r²SCAN+U run on CaTi3O(PO4)3 (P21/m) finished: formation energy per atom = -2.97 eV atom⁻¹
r2SCAN run on Ta3V8Sn (P3m1) finished: formation energy per atom = -0.07 eV atom⁻¹
r2SCAN run on Ac3Cu2RhO9 (C2/m, no. 12) finished: formation energy per atom = -2.28 eV atom⁻¹
r2SCAN run on Sc2PtZn (P4/mmm, no. 123) finished: formation energy per atom = -0.88 eV atom⁻¹
r2SCAN run on RaGe6N8 (Imm2, no. 44) finished: formation energy per atom = -0.34 eV atom⁻¹
r²SCAN+rVV10 run on InGa4Sb5 (R3m, no. 160) finished: formation energy per atom = -0.19 eV atom⁻¹
r²SCAN+rVV10 run on La6Si2Te3Se (C2/m, no. 12) finished: formation energy per atom = -1.63 eV atom⁻¹
r2SCAN run on Zr2Pd2In (P4/mbm) finished: formation energy per atom = -0.72 eV atom⁻¹
r²SCAN+rVV10 run on C6H6Cl2N2Pt (P21/c) finished: formation energy per atom = -0.18 eV atom⁻¹
r2SCAN run on La2Ir4CuSn3 (P-4m2, no. 115) finished: formation energy per atom = -0.57 eV atom⁻¹
r2SCAN run on Pt5SnP (P4/mmm, no. 123) finished: formation energy per atom = -0.41 eV atom⁻¹
r2SCAN run on La2Co2In (Cmmm) finished: formation energy per atom = -0.24 eV atom⁻¹
r²SCAN+U run on Na4AgCu3F12 (Im-3) finished: formation energy per atom = -2.17 eV atom⁻¹
r2SCAN run on Cu3Cr4S8 (R3m) finished: formation energy per atom = -0.80 eV atom⁻¹
r2SCAN run on Sc3RhPd2Sn3 (P-62m) finished: formation energy per atom = -0.92 eV atom⁻¹
r²SCAN+rVV10 run on RbTcBr5 (C2/c) finished: formation energy per atom = -0.92 eV atom⁻¹